Calculated properties

Ta4Nb4Mo, (110) film, about 14 Å thick (on the ordered crystal's own axes), with Ti for the outermost Nb by HSE06 hybrid DFT -> net magnetization 0.58 μB/atom
CuMnGaSeS2 (P1) by GGA-PBEsol (remark: not the ground state) -> net magnetization 0.83 μB/atom
Fe3Ni7 (C2/m), (100) facet, 12.4 Å film by r2SCAN meta-GGA -> net magnetization 1.46 μB/atom
Fe8Si (I4/mmm), (100) facet, 10.9 Å film by HSE06 hybrid DFT -> net magnetization 2.50 μB/atom
As3Fe2Ti4 (Amm2), (010) facet, 11.1 Å film by GGA-PBEsol -> net magnetization 0.36 μB/atom
Co4Ni (Immm), (010) surface, 7.0 Å film by rVV10 -> net magnetization 1.49 μB/atom
CoCu7Pt4 (P2/m) by r2SCAN meta-GGA -> net magnetization 0.23 μB/atom
TiTaO4 (P2/c) by r2SCAN+D3(BJ)-ATM -> net magnetization 0.17 μB/atom
CrNi2Rh (P4/mmm) by DFT-LDA -> net magnetization 0.36 μB/atom
ordered CoIn0.2Al0.8 (P4/mmm), (101) facet, 11.1 Å film by HISS -> net magnetization 0.66 μB/atom
Mn8FeNi3As4 (P-43m) by optPBE-vdW -> net magnetization 1.02 μB/atom
Co3GaMg2, (10-10)-cut slab, about 8 Å thick (on the ordered crystal's own axes), with Ru for the outermost Co by HSE06 hybrid DFT -> net magnetization 0.89 μB/atom
Ta3MnIr4 (Cmmm) by OFR2 -> net magnetization 0.20 μB/atom
MnFe2Ni2 (P4/mmm) by GGA-PBEsol (remark: doubtful: it relaxed to a cell whose proportions differ from the given one's by over 8%) -> net magnetization 1.06 μB/atom
Co2Ni3 (I4/mmm), (001) facet, 17.5 Å film by r2SCAN meta-GGA -> net magnetization 1.18 μB/atom
Cr2O6Te (P42/mnm), (001) facet, 4.6 Å film by GGA-PBEsol -> net magnetization 0.44 μB/atom